Computed values

When hafnium germanate (HfGeO4) [Cmmm] is calculated with HSE06@PBE, the calculated E_g is 3.19 eV. We ran PET-OMat-S (machine-learned potential) on the (100) surface of RuNiGe2 [P21] (9.5 Å film) and found that its surface energy is 1.34 J/m^2. We ran MACE-MPA-0 (machine-learned potential) on a neutral Zr-on-Hf antisite in Zr2HfSiO8 [Cmmm] (48-atom cell, from the pure elements) and found that its defect formation energy is 0.59 eV. When the (100) surface of Pb5S2Se3 [I4/mmm] (4.3 Å film) is calculated with GGA-PBEsol, the CBM depth below vacuum is 3.26 eV. We ran GGA-PBE on a (0001) slab of lead (Pb) (about 12 Å thick, with Ge for the outermost Pb) and found that its vacuum work function is 4.57 eV. We ran r2SCAN+D3(BJ) on an isolated sheet of InGaSe2 [P-3m1] (3 layers) and found that its cleavage energy is 0.26 J/m^2. We ran GGA-PBEsol on Sn_Ge in NaLiGeTeO6 [R3] (1 in 4) and found that its substitution energy is 0.36 eV. When the ZrTiN2(11-20) surface [P-6m2] (7.7 Å film) is calculated with GGA-PBEsol, the vacuum work function is 3.06 eV. When S_Br in CuBrI [P-4m2] (1 in 8) is calculated with GGA-PBE, the density of states N(E) averaged over approximately E_F ± 0.4 eV is 0.962 states/eV per atom. When TaNbP2O10 [P4mm] is calculated with HSE06@PBE, the calculated largest gap near E_F is 5.248 eV and the calculated energy gap between occupied and unoccupied states is 5.248 eV. We ran HSE03 on the In2GaAs3(100) surface [I-4m2] (6.3 Å film) and found that its calculated E_g is 0.64 eV. We ran r²SCAN on the SrCa2F6(10-10) surface [P-3m1] (10.2 Å film) and found that its VBM depth below vacuum is 7.54 eV. We ran GGA-PBEsol on Ga_Al (next to 8 Al, 1 Nb, 1 Ti and 2 W) in TiNbW2Al12 [Fmmm] (1 in 24) and found that its density of states N(E) averaged over approximately E_F ± 0.4 eV is 0.322 states/eV per atom. We ran GGA-PBEsol on neutral V_Zn (site 2 of 5) in MgZn5Te6 [P1] (24-atom cell) (remark: doubtful) and found that its total spin magnetic moment of the cell is 0.488 μB and its largest atomic spin magnetic moment is 0.067 μB. We ran GGA-PBEsol on Si_Al in GaAlNP [R3m] (1 in 7) and found that its density of states N(E) averaged over approximately E_F ± 0.4 eV is 0.198 states/eV per atom. We ran GGA-PBE on a neutral N interstitial in B20 PtAl [P213] (32-atom cell, from the pure elements) and found that its defect formation energy is 2.75 eV. When LiCuS [P42/mmc] is calculated with PET-OMat-S (machine-learned potential) (remark: without LO-TO splitting), the maximum zone-center phonon frequency (no LO-TO splitting) is 467 cm^-1. When the Cd3F2Br4(100) surface [I4/mmm] (4.0 Å film) is calculated with GGA-PBEsol, the CBM depth below vacuum is 4.70 eV. We ran GGA-PBEsol on Cd_Mg in a sheet of MgH2O2 (1 in 7) and found that its length of lattice vector a is 3.191 Å, its out-of-plane distance between the outermost atoms is 4.074 Å, its mean dopant-site bond length (CN = 6) is 2.286 Å and its relative change in area per atom is 3.416 %. We ran DFT-LDA on the (010) surface of In3GaSb4 [Cm] (4.6 Å film) and found that its calculated E_g^dir is 1.276 eV. When the (110) surface of Fe2PtNi [Pmmm] (4.2 Å film) is calculated with GGA-PBEsol, the mean nearest-neighbour (NN) spacing is 2.434 Å, the slab thickness between the outermost nuclei is 2.154 Å and the closest atom–atom distance is 2.393 Å. We ran GGA-PBE on the (110) surface of BaWO4 [I41/amd] (8.5 Å film) and found that its CBM depth below vacuum is 2.40 eV. When neutral V_Lu in potassium lutetium tetrafluoride (KLuF4) [R-3m] (24-atom cell, from the pure elements) is calculated with PBE+D3 (remark: doubtful: it includes the strain energy of another functional's geometry), the defect formation energy is 17.14 eV. We ran GGA-PBEsol on Al3InAs4 [P-43m] and found that its cell volume per atom is 24.1 A^3/atom.